DFT results

DFT (PBEsol) gives S$_{4}$Se$_{3}$Zn$_{7}$ (space group R3m) a bulk modulus K of 72 GPa.
DFT (PBEsol) gives scheelite-type YVO4 (space group I41/a) a lowest zone-center optical phonon frequency (negative if imaginary) of 148.3 cm^-1, an average high-frequency dielectric constant of 5.071, a static refractive index n(0) averaged over directions of 2.252 and an optical anisotropy Δn (n$_{e}$ − n$_{o}$) of -0.100. When YVO4 (I41/amd) is measured, the size of the birefringence is 0.2268 (single crystal, at 589 nm, positive uniaxial). When YVO4 (tetragonal, I41/amd) is measured, the refractive index is 2.1 (single crystal, average index).
rVV10 predicts that lithium hexachlorozirconate (Li$_{2}$ZrCl$_{6}$) (space group R-3) has a hole effective mass (harmonic mean over directions) of 1.217 m0, a polycrystalline shear modulus in the Voigt-Reuss-Hill approximation of 10.67 GPa, a VRH Young's modulus of 27.11 GPa, an elastic stiffness c11 of 48.42 GPa and an elastic stiffness c12 of 15.74 GPa.
HSE06 hybrid DFT predicts that MgCd2Zn2Se5 (space group R3m) (on the lattice of MgCd2Zn2S5) has a calculated bandgap of 2.35 eV.